DFT results

* ReCl6 [R-3], at 4 GPa: LDA net magnetic moment 0.00 μB per atom
* orthorhombic TiV$_{2}$NbO$_{8}$ [Cmmm]: PBE net magnetic moment 0.25 μB per atom
* tetragonal Sr$_{2}$TiRuO$_{6}$ [P4/mmm]: r2SCAN net magnetic moment 0.20 μB per atom
* hexagonal CoTe [P6$_{3}$/mmc], on the lattice of CrTe: LDA net magnetic moment 0.66 μB per atom